Calculated properties

formula	space group	functional	compression modulus [GPa]
LaFeGe	P4/nmm	MACE-MPA-0 (machine-learned potential)	49